Computed values

[vdW-DF-cx] GeSi₂N₄ (Pm, no. 6): orientationally averaged effective hole mass (harmonic average) = 1.191 m₀
[PBEsol] Rb2PtC2 (P-3m1), on the lattice of Cs2PtC2 (remark: doubtful): orientationally averaged effective hole mass (harmonic average) = 0.462 m₀